When MgAl2SiN4 (I-42m) is calculated with an optimally tuned hybrid (PBE-based), the calculated lowest direct band gap minus fundamental band gap from the optimally tuned hybrid is 0.20 eV, the optimally tuned αSR is 28.2 % and the spread of the Wannier function used for tuning is 1.31 Å². We ran r2SCAN+U on trigonal Al₄O₉V₂ (P-3c1, no. 165) and found that its formation energy per atom is -3.07 eV/atom.